First-principles data

[RPBE//rev-vdW-DF2] HCOOH* → HCOO* + H* step on rhodium(111) carrying 2.5 preadsorbed N,N'-dimethylacetamidinate (Me-amd) ligands per nm², 1.57 nm² cell, Me-amd: N,N'-dimethylacetamidinate (remark: not checked against measurements): reaction energy relative to isolated adsorbed species, without coadsorbate interactions = -0.05 eV
[DD-r2SCAN] B4 ZnO, Ni incorporated on the Zn sublattice, net spin moment: 3 μB for charge +1, 2 μB for charge 0 (remark: such values missed their lab check): Eem^vert (e⁻ capture, initial q = +1) = 1.05 eV, vertical photoionization energy for electron emission from charge state 0 = 3.03 eV, Eem for hole capture at q = 0 (vertical, if radiative) = 0.32 eV, vertical photoionization energy for hole emission from charge state +1 = 2.30 eV